Computed values

## CuK2LiSe2 in P-4m2
DFT (r2SCAN) results
density ρ: 3.63 g/cm^3
energy relative to competing phases: 33 meV atom⁻¹
cohesive energy: 3.12 eV per atom

## hemimorphite (Zn4Si2O7(OH)2·H2O)
r²SCAN+rVV10 results
density ρ: 3.52 g/cm^3
energy relative to competing phases: 17 meV atom⁻¹
cohesive energy: 4.62 eV per atom
measured: density 3.45 g/cm³ (hemimorphite, mineral specific gravity)

## Br4PtTl2 in P4/mmm
r²SCAN+rVV10 results
density ρ: 6.60 g/cm^3
energy relative to competing phases: 51 meV atom⁻¹
cohesive energy: 3.06 eV per atom

## AsCrTi in I4/mmm, double counting: fixed, kelvin: 600
PBEsol+DMFT at 600 K with a fixed double counting results
percentage of magnetic-ion-derived states at the poorer edge of the DMFT gap Eg, reported as 0 if Eg is zero or set by a wide band: 0.0 %